crystal; space group; case; functional; remark; result
Nb2RhAl3; P63/mmc; neutral vacancy on the Rh sublattice, supercell size: 36 atoms; r2SCAN meta-GGA; -; "mean outward shift of the defect site's first shell of neighbours -0.100 Å; largest shift of a host atom 0.123 Å"
Hf3Zr2TiN6; P-3m1; N-site O (site 2 of 3), sublattice concentration 1/24; HSE06 hybrid DFT; doubtful: it includes the strain energy of another functional's geometry; substitution energy -1.13 eV
PtAg3 (11-20); R-3m; d_slab = 5.6 Å; r2SCAN meta-GGA; -; surface energy 1.36 J/m2
La2Rh2Zn; -; film, in (001) orientation,, ~12 Å thick, indexed on the ordered crystal's axes, outermost Rh replaced by Cu; DFT (PBEsol); -; "mean distance to the nearest neighbour 2.664 Å; height between the outermost atoms 10.78 Å; distance from a replaced site to the nearest atom of the rest of the film 2.470 Å"
Pd2Ni3GeSi3; Amm2; (010) surface, 5.4 Å film; PET-OMat-S (machine-learned potential); -; surface energy 1.50 J/m2
K2FeCuC6N6; P-1; neutral vacancy on the K sublattice, supercell size: 32 atoms; MS0; -; "net spin moment of the cell 3 μB; largest spin moment on one atom 0.744 μB"
Fe7PdB4; Amm2; two widely spaced dopants; HSEsol; -; "density of states within about 0.4 eV of the Fermi level 0.305 states/eV per atom; spin polarisation near the Fermi level -23.04 %; net spin moment of the cell 36.87 μB; largest spin moment on one atom 2.983 μB"
Hf4VC5; R-3m; neutral vacancy on the Hf sublattice (site 1 of 2), 30-atom host supercell, chemical potentials taken from the elemental phases; MACE-MPA-0 (machine-learned potential); -; formation energy 7.74 eV